First-principles data

HSE06 on r2SCAN geometries predicts that a Zn atom (bonded to 4 O and 1 H; to 4 O without the defect; 2.00 Å from the defect) at interstitial H (charge -1; as H on metal; nearest metals In at 1.8 Å, Ga at 2.0 Å, Zn at 2.0 Å, Ga at 2.8 Å and Ga at 3.1 Å) in amorphous indium gallium zinc oxide with an atomic ratio of In:Ga:Zn = 3:2:1 (remark: such values missed their lab check; a learned potential made the glass; usually not the lowest form at this charge) has a ⁶⁷Zn quadrupolar coupling constant C_Q of -13.6 MHz.
r2SCAN ΔSCF on r2SCAN+rVV10 geometries predicts that a C atom (in C5H7O2; bonded to O and 2 C; one of 2 alike) of reacted acetylacetone (enol) (split into C5H7O2 (on Hf) and H (on N)) on aminated m-HfO2(001) (3.8 μ-NH2 nm⁻², 3.8 μ-OH nm⁻²) (coverage = 0.95/nm2) (remark: not checked against measurements; the surface is metastable, as it has a lower form; other products may be lower; less sure, as electrons probably drifted into a level that the hole pulls down) has a C 1s core-level shift (CLS) vs. C bonded to O and 2 C in gas-phase Hacac (C–O 1.25 Å, C–C 1.43–1.50 Å) of -0.99 eV and a final-state (screening) part of the C 1s shift (relative to C bonded to O and 2 C in gaseous Hacac, C-O 1.25 Å, C-C 1.43 to 1.50 Å) of -1.61 eV.
DFT-HSE06 gives a vacancy of Ga next to interstitial H in beta-Ga2O3 [C2/m] (on the Ga site with 4 O neighbours at a mean 1.84 Å, net spin 2 μB at charge +2 and 1 μB at charge +1) (remark: the same atoms are lower as another defect; the host also self-traps holes; such energies were too low in their lab check) a vertical photoionisation energy for hole release from charge state +2 of 3.71 eV.
r2SCAN molecular dynamics predicts that one impact of a neutral 5 eV H atom on free monolayer of h-BN (perpendicular incidence, target point 0.1 Å from the highest B, line 0.10 Å from the top B atom and 1.38 Å from the top N atom, substrate at 0 K, depth zero at the host's highest atom and negative above it) (remark: one trajectory, not a mean) has a depth z of the projectile 0.3 fs into the simulation of -2.81 Å, a depth z of the projectile 2.3 fs into the simulation of -2.18 Å, a depth z of the projectile 4.4 fs into the simulation of -1.55 Å, a depth z of the projectile 7 fs into the simulation of -0.86 Å, a depth z of the projectile 7.4 fs into the simulation of -0.82 Å and a depth z of the projectile 10.5 fs into the simulation of -1.38 Å.
DFT-HSE06 predicts that a phosphorus-on-nitrogen substitution neighboring a fluorine interstitial (P_{N}–F_{i}) in wurtzite GaN [#186] (total magnetization (μB): 1 for q = 0, 0 for q = -1) (remark: one charge is never the lowest (negative U); such values missed their lab check) has an E(q = 0, R_eq of q = -1) − E(q = 0, R_eq of q = 0) of 0.70 eV, a Huang–Rhys factor in charge state 0, starting from the geometry of charge state -1 of 18, a ħω_eff, charge state q = 0, along the 0/-1 configuration coordinate of 33 meV, an E(q = -1, R_eq of q = 0) − E(q = -1, R_eq of q = -1) of 0.98 eV, a Huang–Rhys factor in charge state -1, starting from the geometry of charge state 0 of 23 and a ħω_eff, charge state q = -1, along the 0/-1 configuration coordinate of 39 meV.
r2SCAN on HSE06 geometries gives a chromium-on-aluminum substitution (CrAl) in alpha-Al2O3 (charge -1, spin 2, about C1 symmetry, nucleus: Cr with 6 O at 1.97 to 2.20 Å, part of the defect and with the most spin) (remark: transition-metal guests' couplings missed their lab check; the orbital term is left out, and may be large; in a test radical the isotropic part was over 25% off the all-electron value) an isotropic component of the chromium-53 hyperfine tensor of 27.6 MHz and a ⁵³Cr dipolar hyperfine coupling A_dip (A∥ = A_iso + 2A_dip) of 7.02 MHz.
HSE06-D3(BJ)//r2SCAN+rVV10 with a ωB97M-V cluster correction predicts that the reaction O-H* + Nb(OEt)5 → O-Nb(OEt)4* + EtOH (first ligand exchange) on hydroxylated α-cristobalite SiO2(101) (single silanols, 4.9 OH/nm²) (1.63 nm² surface cell) (remark: r2SCAN+rVV10 missed its lab check on barriers) has an activation energy E_a measured from the adsorbed state of 0.08 eV, a transition-state energy relative to the separated reactants of -1.53 eV, an activation barrier for the reverse reaction, starting from the adsorbed products of 0.52 eV and an overall barrier height including desorption, max(E_j − E_i) over all states i and later states j of 0.98 eV.
DFT-r2SCAN predicts that diffusion of the interstitial H along the Σ5 (210)[001] symmetric tilt grain boundary in diamond-cubic Si (charge -1) (remark: not checked against measurements; no finite-size charge correction; a filled level lies in the conduction band, so the defect's own charge may not be the cell's) has a migration barrier along [1-20] of 0.99 eV and a minimum migration barrier over directions, relative to the bulk value of 0.33 eV.
HSE06 on r2SCAN+rVV10 geometries gives antipolar orthorhombic (Pbca) ZrO2 with Al on 6.25% of the cation sites and compensating vacancies on 1.56% of the O sites, the dopants filling adjacent cation planes in turn normal to the polar phase's c axis (Zr30Al2O63 cell at its equilibrium lattice parameters) (remark: not checked against measurements) a highest occupied energy level vs. that of the polar Pca2_1 polymorph, aligned on the anions of -0.06 eV and a conduction-band offset relative to the polar Pca21 phase (anion-aligned) of -0.17 eV.
r2SCAN+rVV10//rev-vdW-DF2 gives the reaction Al(CH3CH(CH2)CH3)2F* → Al(CH3CH(CH2)CH3)F* + CH3CH(CH2)CH3* on Al-terminated D023-ZrAl3(110) (remark: the same calculation in rev-vdW-DF2 missed its lab check) a forward barrier E_a,fwd, referenced to the adsorbed reactant of 0.03 eV and an E_TS − E(gas-phase reactant) of -1.95 eV.
PBEsol ΔSCF on r2SCAN+rVV10 geometries gives a Mg atom (in C5H5Mg; bonded to 5 C, and to 2 O of the surface) of the adsorbed product of the step O-H* + MgCp2 → O-Mg(C5H5)* + CpH on Ge(100)-(2×1), with one OH and one H on each dimer, and every OH on the same side of the row (coverage 0.78 per nm²) (remark: its lab check passed, but had no case like this; its calibration, in a metal, may not carry over; the product may have lower forms) a Mg 2p3/2 binding energy (referenced to the vacuum level of the adsorbate-free surface, calibrated to one measured line) of 54.92 eV.
DFT-PBEsol gives the band of the wag of NH2 bonded to Hf and Si (mixed with the twist of NH2 bonded to Hf and Si; the highest in wavenumber of 3 such; one mode per cell) at the reacting site before the step N-H* + N-HfCl3* → (N)2HfCl2* + HCl (earlier: HfCl4 binds at N-H and loses Cl as HCl) on β-Si3N4(0001) covered with NH2 (6.0 nm⁻²) and NH (6.0 nm⁻²) (1.5 nm² supercell) (remark: not checked against measurements) an integrated IR absorption intensity per cell, polarised along the surface normal of 50 km/mol.